r²SCAN run on Zr3CSbN [P-3m1] finished: real permittivity ε′ at 633 nm = -8.9, imaginary permittivity ε″ at 633 nm = 20
r²SCAN run on tetragonal Al9AgSc2 [P4/mmm, #123] finished: real permittivity ε′ at 633 nm = -12, imaginary permittivity ε″ at 633 nm = 37
r²SCAN run on tetragonal Sn2Rh2La [P4/nmm, #129] finished: real permittivity ε′ at 633 nm = 0.50, imaginary permittivity ε″ at 633 nm = 14
r²SCAN run on tetragonal AlPd3Sc4 [P4/mmm, #123] finished: real permittivity ε′ at 633 nm = -4.3, imaginary permittivity ε″ at 633 nm = 11
r²SCAN+rVV10 run on monoclinic Pd3Rb2P2 [C2, #5] finished: real permittivity ε′ at 633 nm = 3.2, imaginary permittivity ε″ at 633 nm = 7.7
r²SCAN run on cubic SnCuAg2 [F-43m, #216] finished: real permittivity ε′ at 633 nm = -1.7, imaginary permittivity ε″ at 633 nm = 28
r²SCAN run on hexagonal AlAuHf [P-62m, #189] finished: real permittivity ε′ at 633 nm = 5.9, imaginary permittivity ε″ at 633 nm = 22
r²SCAN run on cubic Ni4MgSb [F-43m, #216] finished: real permittivity ε′ at 633 nm = -5.6, imaginary permittivity ε″ at 633 nm = 25
r²SCAN run on orthorhombic AuNiY2 [Amm2, #38] finished: real permittivity ε′ at 633 nm = -4.0, imaginary permittivity ε″ at 633 nm = 17
r²SCAN run on orthorhombic SnSr2Ge2 [Cmmm, #65] finished: real permittivity ε′ at 633 nm = -0.37, imaginary permittivity ε″ at 633 nm = 13
r²SCAN+rVV10 run on orthorhombic La5Sb4S [Immm, #71] finished: real permittivity ε′ at 633 nm = 8.5, imaginary permittivity ε″ at 633 nm = 8.5
r²SCAN run on tetragonal Au4Pt2La [I4/mmm, #139] finished: real permittivity ε′ at 633 nm = -5.1, imaginary permittivity ε″ at 633 nm = 15
r²SCAN run on hexagonal Ni2LaB [P6222, #180] finished: real permittivity ε′ at 633 nm = -1.3, imaginary permittivity ε″ at 633 nm = 27
r²SCAN run on tetragonal PtPd4Y5 [P4/mmm, #123] finished: real permittivity ε′ at 633 nm = -6.3, imaginary permittivity ε″ at 633 nm = 9.3
r²SCAN run on hexagonal Al3Pd2IrSc3 [P-62m, #189] finished: real permittivity ε′ at 633 nm = -2.4, imaginary permittivity ε″ at 633 nm = 19
r²SCAN run on Ni2PtCu2Ga2 [C2/m] finished: real permittivity ε′ at 633 nm = -5.5, imaginary permittivity ε″ at 633 nm = 20
r²SCAN run on orthorhombic NiSc2Y [Immm, #71] finished: real permittivity ε′ at 633 nm = -0.74, imaginary permittivity ε″ at 633 nm = 13
r²SCAN run on orthorhombic ZnMg2Sc [Cmcm, #63] finished: real permittivity ε′ at 633 nm = -5.9, imaginary permittivity ε″ at 633 nm = 18
r²SCAN run on LiYPd2P2 [P-3m1] finished: real permittivity ε′ at 633 nm = -1.5, imaginary permittivity ε″ at 633 nm = 4.9
r²SCAN run on orthorhombic MoTiB2 [Amm2, #38] finished: real permittivity ε′ at 633 nm = -0.18, imaginary permittivity ε″ at 633 nm = 22
r²SCAN run on tetragonal GaHgMg2Li4 [P-4m2, #115] finished: real permittivity ε′ at 633 nm = -4.1, imaginary permittivity ε″ at 633 nm = 2.9
r²SCAN run on orthorhombic Sn2Ga2Ag7Mg [Cmmm, #65] finished: real permittivity ε′ at 633 nm = -19, imaginary permittivity ε″ at 633 nm = 18
r²SCAN run on PuNi3-type Ir3Nd finished: real permittivity ε′ at 633 nm = -8.3, imaginary permittivity ε″ at 633 nm = 31
r²SCAN run on orthorhombic Al6PdRh5 [Immm, #71] finished: real permittivity ε′ at 633 nm = -1.9, imaginary permittivity ε″ at 633 nm = 12